Computed values

1. InGaZnO$_4$ (amorphous, low density, 5.24 g/cm³), mean spectrum of 8 random O atoms, defect-free, quenched sample 4, 1 eV broadening, energy scale calibrated to ZnO's measured peak: r²SCAN with half a core hole (remark: such values missed their lab check; a learned potential made the glass) rising-edge energy at 0.25 Mb in the O K-edge absorption spectrum 531.89 eV, normalized first moment of the O K-edge XAS spectrum over 528–548 eV 538.81 eV, X-ray energy at which the O K-edge absorption has its only peak 536.8 eV